Calculated properties

Task: estimate the r2SCAN + one-dimensional multiphonon theory with HSE06 coupling result for a nearest-neighbor La_{Hf}–H_{i} pair in monoclinic HfO2 (#14) (net spin 1 μB at charge -1 and 0 μB at charge -2, in a metastable form at charge -1) (remark: one charge is never the lowest (negative U); the host also self-traps holes; from an extrapolated curve; other routes probably dominate; near or past the s-wave limit, so it only shows fast capture; depends on where the coupling is taken; such values missed their lab check badly, and real capture can be far faster).
Answer: σp (direct multiphonon, 300 K, q = -2) 8.1e-14 cm²

Q: What does DD-r2SCAN + one-dimensional multiphonon theory with HSE06 coupling give for Rh_{i} in 4H-SiC (#186) (net spin 1 μB at charge +2 and 2 μB at charge +1) (remark: the spin is unsure; the carrier changes its orbital on the way; from an extrapolated curve; such values missed their lab check badly, and real capture can be far faster)?
A: The σp (direct multiphonon, 300 K, q = +1) is 4.9e-20 cm².